r2SCAN meta-GGA run on RhAl (rhodium aluminide) (space group Pm3̄m), (111) face, relaxed 1×1 slab, t = 15.5 Å, layer spacing d = 0.86 Å at the cut, as-cleaved Al/Rh surfaces, Rh at 1.59 Å inward of the outermost atom on the Rh surface finished: out-of-plane displacement Δz from the bulk site (positive outward) = -0.06 angstrom, in-plane displacement from the bulk position = 0.00 angstrom, Bader charge = -1.64 e, closest Rh-Al contact = 2.498 angstrom
DFT (PBEsol) run on NiAl (space group Pm-3m), step along [010] on the Al-ended (100) surface, unreconstructed, one layer high, from the vicinal (401) surface with terraces 11.4 Å wide, second lowest-energy edge termination in PBEsol at midway chemical potentials, whose least coordinated atom is Al with 6 neighbours, with 0.5 more Al atoms per period than the crystal and its terraces would have, mean over the Al atoms with 9 neighbours within 2.98 Å finished: outward displacement from the bulk position normal to the vicinal surface = 0.02 angstrom, average change from bulk in the lengths of bonds to neighboring atoms = 1.1 %
DFT (PBEsol) run on Al₃Sc (scandium trialuminide), B-steps, running along a close-packed direction with triangular microfacets, on the (111) surface, L12 structure, unreconstructed, one layer high, from the vicinal (221) surface with terraces 8.3 Å wide, lowest-energy edge termination in PBEsol at midway chemical potentials, whose least coordinated atom is Sc with 7 neighbours, with 0.33 more Sc atoms per period than the crystal and its terraces would have, for the Al atom with 7 neighbours within 3.46 Å finished: outward displacement from the bulk position normal to the vicinal surface = 0.05 angstrom, average change from bulk in the lengths of bonds to neighboring atoms = -0.3 %
r2SCAN meta-GGA run on NiSi₂ (nickel disilicide) (space group Fm3̄m), (111) face, fluorite-type structure, 15.5 Å slab, relaxed in the 1×1 cell, cut between atomic planes 1.55 Å apart, with Si outermost on both sides, for the outermost Si atom finished: out-of-plane displacement Δz from the bulk site (positive outward) = -0.10 angstrom, in-plane displacement from the bulk position = 0.00 angstrom, Bader charge = 0.38 e, closest Si-Ni contact = 2.31 angstrom
DFT (PBEsol) run on CoSi₂ (cobalt disilicide), B-steps, running along a close-packed direction with triangular microfacets, on the (111) surface, fluorite phase, 6-coordinate Co atom (bond cutoff 2.76 Å) on the unreconstructed (331) vicinal surface, stoichiometric steps one trilayer high, 7.6 Å wide terraces capped by a full Si–Co–Si trilayer, edge termination favoured by PBEsol at midpoint chemical potentials, with minimum coordination 6 at Co finished: outward displacement from the bulk position normal to the vicinal surface = 0.00 angstrom, average change from bulk in the lengths of bonds to neighboring atoms = -0.2 %, mean energy of the filled d states (EF set to zero) = -1.95 eV
DFT (PBEsol) run on Ir (space group Fm-3m), kink in the B step (close-packed, with a triangular microfacet) on the (111) surface, unreconstructed, from the vicinal (13 15 7) surface with kinks 9.5 Å apart and terraces 7.8 Å wide, mean over the Ir atoms with 9 neighbours within 3.25 Å finished: outward displacement from the bulk position normal to the vicinal surface = -0.06 angstrom, average change from bulk in the lengths of bonds to neighboring atoms = -1.2 %, mean energy of the filled d states (EF set to zero) = -3.28 eV
r2SCAN meta-GGA run on NaCl (common salt) (space group Fm3̄m), (211) face, Na atom 0.85 Å beneath the outermost atom of a relaxed 1×1 slab, Na–Cl-terminated on both sides, thickness 16.0 Å, interlayer spacing 1.14 Å at the cleavage plane finished: out-of-plane displacement Δz from the bulk site (positive outward) = -0.08 angstrom, in-plane displacement from the bulk position = 0.13 angstrom, Bader charge = 0.88 e, closest Na-Cl contact = 2.604 angstrom
r2SCAN meta-GGA run on TaAl₃ (tantalum trialuminide) (space group I4/mmm), (001) face, D022 structure, 17.0 Å slab, relaxed in the 1×1 cell, cut between atomic planes 2.12 Å apart, with Al outermost on one side and Ta and Al on the other, on the side cut with Ta and Al outermost, for the Ta atom 0.33 Å below the outermost atom finished: out-of-plane displacement Δz from the bulk site (positive outward) = -0.06 angstrom, in-plane displacement from the bulk position = 0.00 angstrom, Bader charge = -1.10 e, closest Ta-Al contact = 2.73 angstrom
DFT (PBEsol) run on TiN (space group Fm-3m), A step (close-packed, with a square microfacet) on the N-ended (111) surface, unreconstructed, one layer high, from the vicinal (223) surface with terraces 12.0 Å wide, lowest-energy edge termination in PBEsol at midway chemical potentials, whose least coordinated atom is N with 3 neighbours, with 0.33 fewer N atoms per period than the crystal and its terraces would have, for the Ti atom with 5 neighbours within 2.53 Å finished: outward displacement from the bulk position normal to the vicinal surface = -0.10 angstrom, average change from bulk in the lengths of bonds to neighboring atoms = -4.2 %, mean energy of the filled d states (EF set to zero) = -3.50 eV
r2SCAN meta-GGA run on RuAl (ruthenium monoaluminide) (space group Pm3̄m), (210) face, slab thickness 16.0 Å, 1×1 cell, relaxed, interplanar spacing at the cleavage plane 0.67 Å, terminations Ru and Al, Al side, outermost Al site (remark: r2SCAN probably overstates the clean faces' magnetism) finished: out-of-plane displacement Δz from the bulk site (positive outward) = -0.17 angstrom, in-plane displacement from the bulk position = 0.21 angstrom, Bader charge = 1.49 e, closest Al-Ru contact = 2.459 angstrom, site-resolved magnetic moment = 0.00 μB
r2SCAN meta-GGA run on RuSi (ruthenium monosilicide) (space group Pm3̄m), (100) face, topmost Ru atom on the Ru-terminated side of a relaxed 17.5 Å thick (1×1) slab, other side Si-terminated, cleaved between planes 1.46 Å apart (remark: r2SCAN probably overstates the clean faces' magnetism) finished: out-of-plane displacement Δz from the bulk site (positive outward) = -0.14 angstrom, in-plane displacement from the bulk position = 0.00 angstrom, Bader charge = -0.83 e, closest Ru-Si contact = 2.384 angstrom
r2SCAN meta-GGA run on ZnS (space group F-43m), (110) surface, 19.1 Å slab, relaxed in the 1×1 cell, cut between atomic planes 1.91 Å apart, with Zn and S outermost on both sides, for the S atom 2.05 Å below the outermost atom finished: out-of-plane displacement Δz from the bulk site (positive outward) = -0.02 angstrom, in-plane displacement from the bulk position = 0.01 angstrom, Bader charge = -0.94 e, closest S-Zn contact = 2.278 angstrom